DFT results

| crystal | functional | net magnetization [μB per atom] |
|---|---|---|
| rhombohedral AlPd | DFT-r2SCAN | 0.00 |